r²SCAN run on SnMoO₄ (tin molybdenum oxide) (space group I4₁md), (100) surface, O-terminated, with SnMoO₂ beneath finished: E_surf = 1.17 J m⁻²
r²SCAN run on (001) ScCoSr₂PO₃ surface (space group P4/nmm), O-terminated, with Sr beneath finished: E_surf = 0.89 J m⁻²
r²SCAN run on SmTl3 (space group Pm-3m), (111) surface, ending in SmTl3 over SmTl3 finished: E_surf = 0.60 J m⁻²
r²SCAN+rVV10 run on La2Al2I (space group P63/mmc), (10-10) surface, ending in half a plane of La over Al2I finished: E_surf = 1.22 J m⁻²
r²SCAN run on (10-10) Cr₅Si₃B surface (space group P6₃/mcm), Si-terminated, with Cr beneath finished: E_surf = 2.33 J m⁻²
r²SCAN+rVV10 run on Sc3Te4 (space group C2/m), (100) surface, ending in half a plane of Sc over Te, Te, Sc and Sc finished: E_surf = 0.76 J m⁻²
r²SCAN run on CaAu₂Si₂ (calcium gold silicide) (space group I4/mmm), (103) surface, Au-terminated, with Si beneath finished: E_surf = 0.82 J m⁻²
r²SCAN+U run on (100) double perovskite WMnBa₂O₆ surface (space group Fm-3m), terminated by a half layer of Ba, with O beneath finished: E_surf = 1.17 J m⁻²